Simulation summary

- first transition state in the aqueous cleavage of the Ge-S bond of Ge(OH)3-SGeH3 (a cluster model of sulfur-passivated germanium) by HF, 3 further explicit waters, etchant at 1 mol/L, associative path; at this point: Ge-F forms and H transfer: ωB97M-V/SMD//B3LYP-D4 bond order (Wiberg) of the Ge–S linkage to the departing fragment 0.92, central Ge atomic charge (IAO) 1.52 e, intrinsic atomic orbital (IAO) charge of the departing sulfur -0.45 e, bond order (Wiberg) of the nascent Ge–F bond 0.14